First-principles data

InAl3P4 [P-43m], Rh_{In}, ordered phase of the alloy / HSE06 / emission linewidth at 300 K for electron capture by the 0 charge state: 0.30 eV
Ti5Si3 [P63/mcm], vanadium hopping between interstitial positions / PBEsol on r²SCAN geometries / m_V at the TS: 0 μ_B
tetragonal SrTiO3, Co_{Ti}, charge -1, spin 2, about C1 symmetry, nucleus: O with 1 Co at 1.85 Å, 1 Ti at 2.05 Å and 3 Sr at 2.64 to 2.78 Å, 1.85 Å from the atom with the most spin / DD-PBE0 on HSE06 geometries (remark: the ground state is unsure; some of the distortion may be the host's own) / isotropic ¹⁷O HFCC: -18.2 MHz / electron–nuclear dipolar coupling constant T for ¹⁷O (A∥ = A_iso + 2T): -1.48 MHz / ¹⁷O nuclear quadrupole coupling e²Qq/h: -1.99 MHz / atomic spin population (Voronoi partitioning): 0.290 electrons
4H-SiC(000-1):H (one H per top C atom) following adsorption of 12.2 O per square nanometre, reaction O(g) → O(surface), surface area of 0.98 nm² per cell / r²SCAN+rVV10 (remark: this method missed its lab check on metals; a rebuilt layer, which a real surface needn't reach; on the hexagonally stacked one of this polytype's two terraces) / average reaction energy from zero to this coverage: -6.08 eV
the reaction SiCl4* → SiCl3* + Cl* on Si-terminated ZrSi2(021) (axes c < a < b) / harmonic transition-state theory on rev-vdW-DF2 (remark: this method missed its lab check on barriers; DFT didn't follow the whole path) / log10 of the forward rate constant in s⁻¹ at 200 °C: 9.2 / log10 of the forward rate constant in s⁻¹ at 300 °C: 9.7 / log10 of the forward rate constant in s⁻¹ at 400 °C: 10.1 / log10 of the reverse rate coefficient in s⁻¹ per surface site at 300 °C, for unit coverages of the reacting species: -4.8 / log10 of the reactive sticking coefficient at 300 °C: -3.1
Si(111), with one H on each top Si atom, etch step Br2(g) → Br (on a further Si) + Br (on a further Si), with the surface's Si-Si parted, and Si-H formed (the first reaction of Br2 near the Ge-Si back bond of (*Si)GeBr3), 1.15 nm² cell / HSE06-D3(BJ)//r²SCAN+rVV10 (remark: its k-points omit Γ, so the gap may be too wide) / theoretical thin-slab bandgap (before the etch step, surface states included): 1.85 eV / E_HOMO (slab, before reaction, vs. vacuum): -5.91 eV / position of the slab's lowest empty level prior to reaction, with the vacuum level set to zero: -4.06 eV / theoretical thin-slab band gap including surface states at the transition state: 1.43 eV / theoretical HOMO–LUMO gap of the thin slab with the reaction products adsorbed, including surface states: 1.77 eV
bare Au(111), band of the rock of CH3 bonded to N (the 3rd highest in wavenumber of 4 such; one mode per cell) at the reacting site after the step SiMe3(NMe2) → SiMe3* + NMe2*, 1.2 nm² cell / rev-vdW-DF2 (remark: not checked against measurements; the real surface's full reconstruction is left out; the product may have lower forms) / out-of-plane IR intensity per cell: 0.0 km/mol
m-HfO2(001) on a-SiO2, Si atom (bonded to 4 O at 1.59 to 1.74 Å; 0.0 Å from the defect's centre; 0.6 Å into the amorphous SiO2 from the interface) at a regular Si atom (as a self-trapping site) (charge +2; 0.6 Å into the amorphous SiO2 from the interface) in a stack / PBEsol ΔSCF on HSE06 geometries (remark: atoms' shifts narrowly missed their lab check; one small model of the interface; the frozen core made Si's shifts 12% too large in test molecules) / change in the same atom's Si 2p binding energy on introducing the defect: 1.29 eV / ΔE_B^initial(Si 2p) vs. the same atom without the defect: 1.34 eV / Si 2p chemical shift due to final-state effects, relative to the same atom in the defect-free system: -0.05 eV
the gas-phase dissociation NbCl5(thf) → NbCl5 + THF, thf: tetrahydrofuran / B2GP-PLYP-D3(BJ)//ωB97X-D3(BJ) (remark: not checked against measurements) / 0 K bond dissociation energy: 1.08 eV
a-InGaZnO4 (cooling rate 270 K/ps), O atom (bonded to 1 In and 2 Ga; 2.63 Å from the defect) at interstitial H (charge +1; as a hydroxyl; nearest metals Ga at 2.4 Å, Zn at 2.5 Å, Ga at 3.2 Å, Ga at 3.3 Å and In at 3.4 Å) / LAK on r²SCAN geometries (remark: such values missed their lab check; a learned potential made the glass) / ¹⁷O quadrupolar coupling constant C_Q: 4.22 MHz
the gas-phase ion-pair formation e⁻ + Sc(iPr)Cl2 → ScCl2⁻ + iPr⁺ + e⁻ / ωB97M-V//ωB97X-D3(BJ) (remark: not checked against measurements; unsure, as CCSD(T) disagrees) / thermochemical onset at 0 K: 8.32 eV
clean wurtzite ZnO(10-10) slab, ordered monolayer of the thiol C2H6S (R-SH → RS* + H*, R = ethyl, H* on a surface anion) / rev-vdW-DF2 (remark: this kind of calculation missed its lab check) / surface coverage that minimizes the energy per molecule (out of 2.98, 3.98 and 4.47): 2.98 molecules/nm²
wurtzite GaN, (N_{i} + Mn_{Ga}) complex, charge 0, spin 5/2, about C1 symmetry, nucleus: Ga with 4 N at 1.92 to 1.96 Å, 3.13 Å from the atom with the most spin / HSE06 (remark: a state with opposed spins is lower; not HSE06's ground state; the isotropic part lacks core polarization) / gallium-69 hyperfine parameter along the principal axis of weakest coupling: 9.55 MHz / intermediate-magnitude principal value of the ⁶⁹Ga hyperfine tensor: 10.1 MHz / ⁶⁹Ga A-tensor eigenvalue of largest magnitude: 12.1 MHz
CuAu-I ordered InGaAs2, In_{As}, In and Ga in alternate (001) planes (the real alloy is mostly random), charge +2, atom: In with 2 Ga at 2.57 to 2.67 Å and 2 In at 3.03 Å, part of the defect / r²SCAN (remark: the ground state's spin is unsure) / ground-state q_Bader(In): 0.14 e
AlH2Cl adsorbed on Al/Cu-terminated θ-CuAl2(101) / rev-vdW-DF2 (remark: this method missed its lab check) / adsorption energy (negative values indicate binding): -1.51 eV / energy of formation from Al(s), HCl(g) and H2(g): -1.69 eV
anatase (TiO2), Fe_{Ti}, spin magnetic moments of 4 and 5 μB in charge states 0 and -1, respectively / r²SCAN + one-dimensional multiphonon theory with HSE06 coupling (remark: the carrier changes its orbital on the way; other routes probably dominate; depends on where the coupling is taken; such values missed their lab check badly, and real capture can be far faster) / σ_n(T = 300 K) for direct multiphonon capture of an electron at a defect of charge 0: 2.2e-17 cm²
hydroxylated (0001) surface of α-Al2O3 with a bridging OH density of 15.3 nm⁻², Br atom (in Br5Ta; bonded to Ta; accepting 2 H bonds from O; one of 5 alike) of reacted TaBr5 (turned into Br5HOTa (with OH from the slab, with no bond to the surface)), coverage = 0.73/nm2 / HSE06 ΔSCF on r²SCAN+rVV10 geometries (remark: not checked against measurements; other products may be lower) / Br 3d5/2 binding energy shift with respect to the mean Br bonded to Ta in the free TaBr5 molecule (5 atoms): -2.93 eV
rhombohedral LaAlO3 [R-3c], vacancy of O, net spin 1 μB at charge +1 and 0 μB at charge 0 / HSE06 / generalized coordinate change ΔQ, charge states +1/0: 2.02 amu^½ Å / maximum atomic displacement between charge states +1 and 0: 0.10 Å
BN [F-43m], Mg on B's site next to a vacancy of N, charge +1, spin 1/2, about C3v symmetry, nucleus: B with 4 N at 1.55 to 1.57 Å, 2.56 Å from the atom with the most spin, mean of 3 alike / r²SCAN on HSE06 geometries / atomic spin population (Voronoi partitioning): 0.003 electrons
dissociation of adsorbed N2H4 into 2 adsorbed NH2 on Ir(111) at a Cp precoverage of 1.9 nm⁻², in-plane cell area 1.61 nm² / RPBE//rev-vdW-DF2 (remark: the layer rearranges into a lower form than its reference; the layer has a lower arrangement that the search missed) / reverse activation barrier from the separately adsorbed products: 1.32 eV
reaction Al(CH3CH(CH2)CH3)(N(CH3)2)* → Al(CH3CH(CH2)CH3)* + N(CH3)2* on Al-terminated D023-ZrAl3(110) / r²SCAN+rVV10//rev-vdW-DF2 (remark: this method puts whole depositions too far uphill) / energy of reaction with all species adsorbed separately: -0.03 eV
cubic AlAs, (Si_{Al} + Si_{Al}) complex, most stable configuration of each charge state / HSE06 (remark: the pair may not be bound; not checked against measurements) / lowest principal value of the defect elastic dipole, q = +2, Fermi energy at the valence-band maximum (expansion positive): -3.8 eV / elastic dipole P_mid (intermediate eigenvalue, positive for outward expansion of the crystal), charge +2, E_F = VBM: -3.6 eV / highest principal component of the elastic dipole tensor, P_max (charge state +2, Fermi level at the valence band maximum, positive for expansion of the host): -3.4 eV
ZrC [Fm-3m], rhenium diffusion by exchange with a vacancy, on the Zr sublattice, in a pair with one Zr vacancy / RPBE on r²SCAN geometries (remark: not checked against measurements; a lower path may be missing; activation energies built on it missed their lab check) / migration barrier in all three dimensions: 4.97 eV / maximum saddle-point energy of the dopant-moving jumps, with the lowest dopant–vacancy pair as zero: 4.97 eV
CoAl [Pm-3m], Ar trapped at a vacancy of Al, Ar next to 8 Co and 6 Al / r²SCAN (remark: not checked against measurements; run without spin, though r2SCAN would give the crystal moments; the small cell strains the interstitial, raising its energy) / binding energy E_b between the vacancy and the Ar interstitial (zero-point vibrations omitted, positive if binding is favourable): 7.04 eV / vacancy trapping energy of interstitial argon with zero-point correction (positive when trapping is favorable): 7.07 eV
InAl3As4 [P-43m], Zr_{Al}, ordered phase of the alloy / r²SCAN with HSE06 band edges (remark: a further charge may be stable; this method missed its lab check) / highest stable charge state: 1 e / lowest thermodynamically stable charge state: 0.00 e
Si vacancy near the interface in a HfO2/SiO2/Si0.75Ge0.25(001) stack, Si0.75Ge0.25 strained to Si, depth 1.6 Å in Si0.75Ge0.25 from interface 4, the lower (001) Si0.75Ge0.25 face in contact with SiO2, bonded to 4 Si / HSE06 (remark: one site in one model) / total spin magnetization in charge state -1: 1 μ_B / shortest Si···Si separation across the vacancy, charge state -1: 3.23 Å / largest Hirshfeld-projected spin on any one atom, an Si atom, charge state -1: 0.24 μ_B
reaction HiPr-amd* → iPr-amd* + H* on Al-terminated Ni2Al3(10-11), HiPr-amd: N,N'-diisopropylacetamidine, iPr-amd: N,N'-diisopropylacetamidinate / harmonic transition-state theory on r²SCAN+rVV10//rev-vdW-DF2 (remark: the same calculation in rev-vdW-DF2 missed its lab check on barriers) / log10 of the forward rate constant in s⁻¹ at 200 °C: 4.3 / log10 of the forward rate constant in s⁻¹ at 300 °C: 5.9 / log10 of the forward rate constant in s⁻¹ at 400 °C: 7.1 / log10 of the reverse rate coefficient in s⁻¹ per surface site at 300 °C, for unit coverages of the reacting species: -2.0 / log10 of the reactive sticking coefficient at 300 °C: 0.0
amorphous oxide of Ga and Zn in the atomic ratio 1:1, O atom (bonded to 2 Ga and 1 Zn; 3.13 Å from the defect) at an O vacancy with one H 2.2 Å away (charge -1; as H on metal; the missing O was bonded to 1 Ga and 3 Zn; the metals nearest to the vacant site are Zn at 1.5 Å, Zn at 1.9 Å, Zn at 2.1 Å, Ga at 2.3 Å and Ga at 3.4 Å) / LAK on r²SCAN geometries (remark: such values missed their lab check; a learned potential made the glass; the structure isn't a minimum in HSE06; metals trap two of the electrons) / ¹⁷O quadrupolar coupling constant C_Q: 4.64 MHz
monolayer of WS2, one impact of a neutral 5 eV Cl atom, incident along the normal, aimed at a point 0.1 Å from the highest W atom, on a line that passes 1.77 Å from S at the top and 1.80 Å from S at the top, slab at 0 K, depths below the host's highest atom, negative above it / r²SCAN molecular dynamics (remark: one trajectory, not a mean) / distance of the incident particle from the nearest target atom 1.3 fs into the simulation: 3.73 Å / distance of the incident particle from the nearest target atom 12.9 fs into the simulation: 3.18 Å / distance of the incident particle from the nearest target atom 24.7 fs into the simulation: 2.68 Å / distance of the incident particle from the nearest target atom 41.2 fs into the simulation: 2.20 Å / distance of the incident particle from the nearest target atom 44.2 fs into the simulation: 2.15 Å / distance of the incident particle from the nearest target atom 75.7 fs into the simulation: 2.38 Å
HfZrO4 [Pc], (Ta_{Hf} + C_{O}) complex, polar orthorhombic phase, Hf and Zr in alternate (001) planes, charge 0, spin 1/2, on the O site with 2 Hf and 1 Zr at a mean 2.11 Å, about C1 symmetry, nucleus: O with 1 Hf at 2.05 Å, 1 Ta at 2.11 Å and 1 Zr at 2.19 Å, 2.69 Å from the atom with the most spin / HSE06 (remark: this charge is never the stable one) / isotropic ¹⁷O HFCC: -10.3 MHz / electron–nuclear dipolar coupling constant T for ¹⁷O (A∥ = A_iso + 2T): -6.61 MHz / ¹⁷O nuclear quadrupole coupling e²Qq/h: 2.16 MHz / quadrupole asymmetry parameter: 0.73 / atomic spin population (Voronoi partitioning): 0.040 electrons / s-projected spin magnetization within the atom's PAW sphere: 0.001 electrons
amorphous oxide of Ga and Zn in the atomic ratio 5:1, O atom (bonded to 3 Ga; 3.94 Å from the defect) at interstitial H (charge -1; as a hydroxyl; nearest metals Zn at 2.5 Å, Ga at 2.5 Å, Zn at 2.6 Å, Ga at 2.8 Å and Ga at 3.0 Å) / r²SCAN (remark: such values missed their lab check; a learned potential made the glass; metals trap two of the electrons) / ¹⁷O quadrupolar coupling constant C_Q: 6.32 MHz / η (EFG): 0.33
clean InAs(001)-β2(2×4), reaction GaCl(g) → GaCl* (adsorption of a growth species), A = 2.96 nm² per surface cell / rev-vdW-DF2//r²SCAN+rVV10 (remark: not checked against measurements) / E_ads (negative for exothermic adsorption): -1.12 eV